Calculated properties

Crystal  Symmetry  Case  Functional  Remark  Result
low-density amorphous form of SiO<sub>2</sub>  -  one CO2 molecule, at one supercell's bottleneck, ringed by 9 Si and 9 O atoms and centred 2.83 Å from the nearest atom of the empty host, with a closest C–O contact of 2.89 Å  PBE0-D3(BJ) on r2SCAN+rVV10 geometries  not checked against measurements; the glass is a bond-switching model  activation energy for permeation, from the gas phase to the top of the easiest path through the glass -0.16 eV; bottleneck energy of the easiest diffusion path through the glass, relative to the most stable site 0.24 eV
free-standing ZrO<sub>2</sub> slab (parent phase: monoclinic P21/c, orientation: (111), cation layers: 3)  -  surface oxygen replaced by fluorine (2 F per O), 4 O exchanged per side per 49 Å²  r2SCAN+rVV10  not checked against measurements  specific surface energy (mean of both faces, relative to the crystal and free HF and H2O at 0 K) -0.84 J m⁻²; ΔE vs. bulk m-phase (P21/c) and free HF and H<sub>2</sub>O at 0 K -429.5 meV per cation; reaction energy relative to the bare film per O replaced by 2 F, consuming HF and releasing H<sub>2</sub>O (negative if favorable) -1.832 eV; magnitude of the vacuum-level step across the film 0.00 eV; shift in bulk-based ionization potential from the bare-slab value (averaged over both surfaces) 2.37 eV
polar orthorhombic ZrO<sub>2</sub> whose cation sites are 3.12% La and 3.12% Gd, with 1.56% of the O sites vacant to compensate  -  all stresses relaxed to zero, one SQS model Zr<sub>30</sub>LaGdO<sub>63</sub>, homogeneous (not domain-wall) switching with polar and spacer layers swapped  r2SCAN+rVV10  -  mean anion displacement relative to the cations 0.526 Å; effective anion charge averaged over the switching path -1.97 e
YAG (Y<sub>3</sub>Al<sub>5</sub>O<sub>12</sub>)  -  C substituting for Al, Wyckoff position 24d, coordinated by 4 O at an average distance of 1.77 Å  r2SCAN  -  C–O nearest-neighbour bond length for charge -1 1.33 Å; C off-site displacement, q = -1 1.26 Å
β-Si<sub>3</sub>N<sub>4</sub>(0001) with NH<sub>2</sub> and NH coverages of 6.0 and 6.0 nm⁻²  -  band of the antisymmetric Si-C stretch of CH3 bonded to Si (mixed with the rock of CH3 bonded to Si; one mode per cell) at the reacting site after the step N-H* + SiMe3Cl → N-SiMe3* + HCl, slab model with a cell area of 1.5 nm²  rev-vdW-DF2  such values missed their lab check in r2SCAN+rVV10; the product may have lower forms  harmonic frequency 665 1/cm
Cl/Si(110)  -  reaction GeCl2(g) + Cl* → GeCl3* (insertion in a surface bond) at a surface Si atom, 1.25 nm² simulation cell  transition-state theory on rev-vdW-DF2//r2SCAN+rVV10  not checked against measurements; includes the strain of a crowded layer  log10 of the rate constant in s⁻¹ from the adsorbed state at 800 °C 2.8; log10 of the rate constant in s⁻¹ from the adsorbed state at 1000 °C 4.2
the gas-phase dissociation GaMe(OSiMe3) → Ga(OSiMe3) + CH3  -  -  PBE0-D3(BJ)//ωB97X-D3(BJ)  not checked against measurements  bond dissociation energy D_0 0.84 eV
single Mo adatom on Ti-substituted Cu(100) (Ti in 1/4 of the top layer)  -  -  r2SCAN+rVV10  this method missed its lab check on metal adatoms; the adatom is metastable, as it's lower once it enters or rearranges the surface; the added element's arrangement is assumed  energy of adsorption from the free atom (negative for stable adsorption) -3.407 eV
sodium–magnesium neutral-atom pair in isolation  -  state: lowest found, energy reference: free atoms  scalar-relativistic MP2  not checked against measurements  potential energy of interaction with the atoms 1.4 Å apart 8.916 eV; potential energy of interaction with the atoms 1.5 Å apart 6.963 eV; potential energy of interaction with the atoms 1.6 Å apart 5.547 eV; potential energy of interaction with the atoms 1.8 Å apart 3.593 eV; potential energy of interaction with the atoms 2 Å apart 2.293 eV; potential energy of interaction with the atoms 2.2 Å apart 1.400 eV
orthorhombic ordered Hf<sub>0.5</sub>Zr<sub>0.5</sub>O<sub>2</sub>  Cmmm  As substituting for O, site 4g, first coordination shell of 1 Hf and 2 Zr, d<sub>avg</sub> = 2.10 Å  HSE06  an unsure finite-size correction; the host's gap may be too narrow; not checked against measurements  E(5+/3+) - E<sub>VBM</sub> 2.70 eV; E<sub>CBM</sub> - E(5+/3+) 2.62 eV
antipolar Pbca phase of ZrO<sub>2</sub> with Bi substituted on 18.8% of the cation sites and 4.69% of the O sites vacant for charge compensation  -  zero pressure, one Zr<sub>26</sub>Bi<sub>6</sub>O<sub>61</sub> SQS  r2SCAN+rVV10  -  volume per cation 35.08 Å3
the reaction MoO2Br2* → MoO2Br* + Br* on Mo/N-terminated β-Mo2N(001)  -  -  harmonic transition-state theory on r2SCAN+rVV10//rev-vdW-DF2  the same calculation in rev-vdW-DF2 missed its lab check on barriers; it probably has a faster way to split  log10 k<sub>f</sub>(200 °C) in s⁻¹ 10.8; log10 k<sub>f</sub>(300 °C) in s⁻¹ 11.1; log10 k<sub>f</sub>(400 °C) in s⁻¹ 11.4; log10 of the reverse rate coefficient in s⁻¹ per surface site at 300 °C, for unit coverages of the reacting species 11.7; log₁₀ of the surface reaction probability per collision from the gas phase at 300 °C 0.0